Compound & Space group & Case & Theory & Remark & Result \\
\hline
F-doped amorphous In-Zn-O (one F_O, In:Zn = 5:1) & - & site: O, original coordination: 3 In (2.09, 2.10, 2.16 Å), Fermi level: CBM, reference states: ½F2 and ½O2 & r2SCAN & a learned potential made the glass; not checked against measurements; one site in one model; may include the glass's own relaxation & defect formation energy E^f[X^q] for q = +1 -1.53 eV \\
tungsten disilicide & I4/mmm & freestanding [110]-oriented nanowire, 0.48 nm in diameter,, 6 atoms per unit cell, composition W2Si4 & PBEsol + non-self-consistent spin-orbit coupling on rescaled r2SCAN geometries & partly reconstructed from the ideal cut; run without spin, though it may be magnetic & density of states at the Fermi level 0.513 states/(eV atom) \\